Simulation summary

amorphous In-Ga mixed oxide with a molar In-to-Ga ratio of 1:2, In atom (bonded to 6 O at 2.10 to 2.48 Å), quenched sample no. 7, free of defects by LAK on r²SCAN geometries (remark: such values missed their lab check, which had only other elements; a learned potential made the glass) → ¹¹⁵In quadrupolar coupling constant C_Q 337 MHz
amorphous In-Ga oxide (In:Ga = 1:1), O atom (bonded to 3 In and 1 Ga; 2.78 Å from the defect) at an O vacancy with one H 2.1 Å away (charge -1; as H on metal; the missing O was bonded to 2 In and 1 Ga; the metals nearest to the vacant site are Ga at 1.6 Å, In at 2.0 Å, In at 2.2 Å, In at 3.7 Å and Ga at 3.7 Å) by DFT (r2SCAN) (remark: not checked against measurements; a learned potential made the glass; it may ionize in a larger cell; metals trap two of the electrons, and in HSE06 such forms are almost never as stable as charge +1; without the cell's charged background, about 0.2 eV higher per unit of positive charge; with the core hole its sign may differ) → O 1s XPS binding energy shift (initial-state approximation) referenced to the mean of all O sites in the defect-free film 0.31 eV, initial-state contribution to the O 1s binding energy shift, referenced to the same atom with no defect present -0.25 eV
bare (-111) surface of monoclinic ZrO2, S atom (in ClOS; bonded to O and Cl, and to O of the surface) of reacted SOCl2 (split into ClOS (on O and Zr) and Cl (on Zr)), adsorption density 0.75 nm⁻² by PBEsol ΔSCF on r²SCAN+rVV10 geometries (remark: its lab check passed, but had no case like this; other products may be lower; less sure, as electrons probably drifted into a level that the hole pulls down) → S 2p3/2 binding energy (referenced to the vacuum level of the adsorbate-free surface, calibrated to one measured line) 172.15 eV
CH3CH2O adsorbed on the Rh(111) surface with 1.9 preadsorbed EtCp ligands per nm², slab cell with a surface area of 1.57 nm² by r²SCAN+rVV10//rev-vdW-DF2 (remark: the same calculation in rev-vdW-DF2 missed its lab check on clean surfaces; the slab's lower magnetic state isn't used; the clean surface's cell may differ in width) → change in E_ads with respect to the pristine surface (positive = less strongly bound) 0.32 eV
zinc-blende GaAs [F-43m], C on As's site next to a vacancy of As, charge +1, spin 1/2, about Cs symmetry, nucleus: As with 4 Ga at 2.45 to 2.48 Å, 2.45 Å from the atom with the most spin, mean of 2 alike by PBEsol on HSE06 geometries (remark: this charge is never the stable one) → ⁷⁵As nuclear quadrupole coupling constant 29.1 MHz, Voronoi spin population of the atom 0.029 electrons
gaseous MgCp(iPr), name: (cyclopentadienyl)(isopropyl)magnesium by ωB97M-V//ωB97X-D3(BJ) (remark: not checked against measurements) → first vertical ionization energy 8.05 eV, IE_ad 7.28 eV
oxygen vacancy near the interface of (110)-oriented In0.5Ga0.5As with Al2O3, 4.2 Å into the amorphous Al2O3 from interface 2, the lower (110) face of In0.5Ga0.5As against Al2O3, at a site bonded to 3 Al by HISS (remark: one site in one model; includes a wider rearrangement of the stack; a lower structure may be missing; the same calculation in HSE06 missed its lab check) → disproportionation energy U_eff for 2 D^q → D^(q+1) + D^(q−1), q = +1 -0.74 eV
beta-Ga2O3 [C2/m], Hf on Ga's site next to Li on Ga's site, charge -1, on the Ga site with 6 O at 1.94 to 2.07 Å by DFT (r2SCAN) → Bader charge on a single Ga atom at 4.4 Å from the defect centre 1.99 e
alpha-Al2O3, La-vacancy pair (La_Al–V_O), charge -1, spin 1/2, about C1 symmetry, nucleus: Al with 5 O at 1.82 to 2.06 Å, 2.76 Å from the atom with the most spin by DD-PBE0 on HSE06 geometries → ²⁷Al quadrupolar coupling constant -11.5 MHz, Voronoi spin population of the atom 0.297 electrons
amorphous Ga-Zn mixed oxide with a molar Ga-to-Zn ratio of 2:1, O atom (bonded to 3 Ga; 2.82 Å from the defect) at an O vacancy with one H 3.6 Å away (charge -1; as H on metal; the missing O was bonded to 2 Ga and 1 Zn; the metals nearest to the vacant site are Ga at 1.5 Å, Ga at 1.6 Å, Zn at 2.1 Å, Ga at 3.2 Å and Ga at 3.2 Å) by LAK on r²SCAN geometries (remark: such values missed their lab check; a learned potential made the glass; metals trap two of the electrons; includes a lasting rearrangement of the glass) → C_Q(¹⁷O) 5.88 MHz
a-InGaZnO4 cooled at a rate of 3 × 10¹² K/s, Ga atom (bonded to 4 O; 2.75 Å from the defect) at an O vacancy with one H 2.2 Å away (charge -1; as H on metal; the missing O was bonded to 1 In, 1 Ga and 2 Zn; the metals nearest to the vacant site are Ga at 1.7 Å, Zn at 1.8 Å, Zn at 2.3 Å, In at 2.4 Å and Zn at 2.9 Å) by DFT (r2SCAN) (remark: such values missed their lab check; a learned potential made the glass; metals trap two of the electrons, and in HSE06 such forms are almost never as stable as charge +1) → ⁷¹Ga NMR quadrupolar coupling parameter C_Q -8.4 MHz, asymmetry parameter of the nuclear quadrupole interaction 0.68
a-SiO2, surface OH number density = 4.1 per nm², etch step (*O)Si(OH)3 + H2O(g) → *OH + Si(OH)4(g) (H2O breaking the last Si-O back bond, with a neighbouring group of the surface as the proton's relay; once the site has reacted with 1 H2O), at one SiO₄ unit with initial-state Si–O distances of 1.61, 1.62, 1.63 and 1.64 Å, lateral cell area 1.45 nm² by transition-state theory on r²SCAN+rVV10 (remark: this method missed its lab check on barriers; a higher saddle may lie on the way; one patch of a glass that a learned potential made; one site of one small amorphous model; the products lie above the transition state; the surface is metastable, as it has a lower form) → log10 of the kinetic constant in s⁻¹ for the adsorbed molecule passing over the barrier at 25 °C -9.6, log10 of the kinetic constant in s⁻¹ for the adsorbed molecule passing over the barrier at 250 °C -0.4, log10 of the kinetic constant in s⁻¹ for the adsorbed molecule passing over the barrier at 600 °C 4.4